DFT results

monoclinic Y3RhPd2InSn2 (space group #8), neutral native Pd interstitial, calculated in a cell of 27 atoms by HSE → average DOS within approximately ±0.4 eV of the Fermi level 0.366 states/eV per atom
tetragonal Hf3Te2 (space group #139), Al dopant on a Hf site (10-fold site), with 6.67% aluminum by TASK → average DOS within approximately ±0.4 eV of the Fermi level 0.439 states/eV per atom
Sc4SnSbTe2 (space group P2/m), Br substituting for Te (site 1 of 2), 25% Br by HLE17 → average DOS within approximately ±0.4 eV of the Fermi level 0.631 states/eV per atom
monoclinic Nb5V (space group #12) by GGA-PBEsol → average DOS within approximately ±0.4 eV of the Fermi level 1.436 states/eV per atom
tetragonal La2Ta2O5Se2 (space group #139) by vdW-DF3-opt2 (remark: doubtful: the average over energy may be far from the value at the Fermi level itself, and can even change the other way) → average DOS within approximately ±0.4 eV of the Fermi level 0.344 states/eV per atom
4Hb-TaS2 (space group #194), Te dopant on a Ta site (site 1 of 2), with 8.33% tellurium by HISS → average DOS within approximately ±0.4 eV of the Fermi level 0.446 states/eV per atom
tetragonal TiAlPt10P2 (space group #139) by r²SCAN → average DOS within approximately ±0.4 eV of the Fermi level 0.414 states/eV per atom, ΔE_mix vs. P4/mmm TiPt5P and P4/mmm AlPt5P 1.200 meV/atom
tetragonal Sr2Au4AlSn3 (space group #115), Ba dopant on a Sr site, 1 out of 6 by GGA-PBEsol → average DOS within approximately ±0.4 eV of the Fermi level 0.397 states/eV per atom
trigonal Ba3YNb2O9 (space group #164) by OFR2 → average DOS within approximately ±0.4 eV of the Fermi level 0.225 states/eV per atom
ScPt3Al2 (space group P63/mmc), neutral Sc vacancy, 48-atom cell by r²SCAN → average DOS within approximately ±0.4 eV of the Fermi level 0.293 states/eV per atom
trigonal Ti3Ta3V2C4 (space group #156), Mo dopant on a Ta site (site 2 of 3), 1 out of 12 by r²SCAN → average DOS within approximately ±0.4 eV of the Fermi level 0.555 states/eV per atom, electron spin polarization in an energy window around EF 23.52 %, net spin magnetic moment per cell 15.21 Bohr magnetons, maximum site-projected spin moment 1.980 Bohr magnetons
MAX-phase Ti2GaC, Fe dopant on a Ga site, 1 out of 8 by HSE → average DOS within approximately ±0.4 eV of the Fermi level 0.320 states/eV per atom, electron spin polarization in an energy window around EF 3.18 %, maximum site-projected spin moment 3.010 Bohr magnetons
Sc4NS (space group C2/m), Cl substituting for N, 1 in 6 by LDA → average DOS within approximately ±0.4 eV of the Fermi level 0.741 states/eV per atom
CaCu5-type YbNi5, Fe dopant on a Ni site (8-fold site), 1 out of 30 by PBEsol+SOC (remark: 4f moments left out) → average DOS within approximately ±0.4 eV of the Fermi level 1.395 states/eV per atom, net spin magnetic moment per cell 14.6 Bohr magnetons, maximum site-projected spin moment 2.663 Bohr magnetons, maximum absolute site-resolved orbital moment m_orb 0.064 Bohr magnetons
rhombohedral Ti7VC4 (space group #160), neutral Ti monovacancy (site 1 of 3), calculated in a cell of 24 atoms by optPBE-vdW → average DOS within approximately ±0.4 eV of the Fermi level 0.702 states/eV per atom
cubic MgHfRhGa (space group #216), neutral interstitial H, calculated in a cell of 32 atoms by r²SCAN → average DOS within approximately ±0.4 eV of the Fermi level 0.393 states/eV per atom
monoclinic SnGe (space group #8) by optB88-vdW → average DOS within approximately ±0.4 eV of the Fermi level 0.122 states/eV per atom
Fe9ReGe8 (space group Cm), middle pair by r²SCAN → average DOS within approximately ±0.4 eV of the Fermi level 0.575 states/eV per atom, electron spin polarization in an energy window around EF -8.84 %, net spin magnetic moment per cell 38.69 Bohr magnetons, maximum site-projected spin moment 2.403 Bohr magnetons, pair interaction energy E_int (negative values indicate attraction) 0.142 eV
hexagonal BaCu2Al3 (space group #191), neutral native Al interstitial, calculated in a cell of 36 atoms by r2SCAN+rVV10 (remark: doubtful: a label or description may not fit the structure that was computed) → average DOS within approximately ±0.4 eV of the Fermi level 0.313 states/eV per atom
orthorhombic Mn2Fe4CoNi2Pd3 (space group #25) by GGA-PBEsol → average DOS within approximately ±0.4 eV of the Fermi level 0.957 states/eV per atom, electron spin polarization in an energy window around EF -37.88 %, maximum site-projected spin moment 3.482 Bohr magnetons, ΔE_mix vs. Pmm2 Mn2Fe4CoNi5 and Pmm2 Mn2Fe4CoPd5 27.31 meV/atom
tetragonal CaCo4Sn6 (space group #121) by mBEEF → average DOS within approximately ±0.4 eV of the Fermi level 0.435 states/eV per atom
monoclinic In6GaSb7 (space group #12), Zn dopant on an In site (site 1 of 3), 1 out of 18 by HISS → average DOS within approximately ±0.4 eV of the Fermi level 0.482 states/eV per atom
Hf5C4N (space group C2/m) by BEEF-vdW → average DOS within approximately ±0.4 eV of the Fermi level 0.159 states/eV per atom
trigonal HfNi3Zn2 (space group #164), Cu dopant on a Zn site (next to 3 Hf, 8 Ni and 3 Zn), 1 out of 12 by r²SCAN → average DOS within approximately ±0.4 eV of the Fermi level 0.586 states/eV per atom